DFT results

crystal & space group & system & theory & result \\
\hline
rhombohedral Ti$_{3}$NbCo$_{8}$ & R3m & - & SevenNet-l3i5 (machine-learned potential) & lowest optical-branch frequency at the BZ center (negative for an imaginary mode) 49.03 cm^-1 \\
In5GaN5Sb & P3m1 & - & DFT (r2SCAN) & electronic density of states near the Fermi level (within about 0.4 eV) 0.118 states/eV per atom; elastic constant C$_{11}$ 156.2 GPa; elastic constant C$_{12}$ 76.49 GPa; elastic constant C$_{13}$ 30.84 GPa; elastic constant C$_{33}$ 86.02 GPa; elastic constant C$_{44}$ -51.71 GPa \\
trigonal In$_{3}$NPAs & P3m1 & - & HSE03 & calculated bandgap energy 0.00 eV \\
orthorhombic Ta$_{2}$AsP & Imm2 & ε_[010] = +1.5%, uniaxial & MACE-MPA-0 (machine-learned potential) & E$_{strained}$ − E$_{unstrained}$ 3.064 meV/atom; uniaxial tensile stress (negative in compression) 3.978 GPa \\